DFT results

gallium aluminum nitride (GaAlN₂) [P4/nmm], at 10 GPa by HSE06 -> computed bandgap energy 3.7 eV
Pd-Pt compound PdPt₃ [I4/mmm] by PBEsol -> mean atomic volume 15 Å^3/atom
yttrium scandium gallium nitride (YSc₂Ga₂N₅) [R3̄m] by GW (G0W0 from r2SCAN) -> computed bandgap energy 1.8 eV
As4 Ga2 In3 Sb1 [R3m] by PET-OMAD-S (machine-learned potential) -> formation energy -0.2 eV per atom
silver copper tantalum telluride (Ag₂CuTaTe₄) [P4̄2m] by rev-vdW-DF2 -> formation energy -0.2 eV per atom
Hf2 S3 Se3 Ti1 [P1], at 4.5 GPa by rVV10 (remark: without LO-TO splitting) -> highest-frequency Γ mode without LO–TO splitting 322 cm^-1
Mg-Sc-Pd compound Mg₂ScPd₃ [P4/mmm] by r2SCAN+SOC -> formation energy -0.8 eV per atom
W3Ga [Pm-3n] by TM -> D(E) averaged from about 0.2 eV below to about 0.2 eV above E_F 0.380 states/eV per atom
Nb-W-Pd compound NbW₂Pd₃ [P4/mmm] by PBEsol -> Poisson's ratio ν_H in the Hill approximation 0.308, polycrystalline longitudinal sound velocity 5.342 km/s, transverse elastic wave velocity in the polycrystal 2.813 km/s, Debye temperature from elastic constants 378.5 K
Pb5 S2 Se3 [I4/mmm] by AM05 -> mean atomic volume 27 Å^3/atom
tungsten ruthenium silicide (WRu₃Si₄) [R3] by r2SCAN (remark: without LO-TO splitting) -> highest-frequency Γ mode without LO–TO splitting 434 cm^-1
beryllium copper tin telluride (BeCu₂SnTe₄) [I4̄2m] by r2SCAN+rVV10 -> mean atomic volume 27 Å^3/atom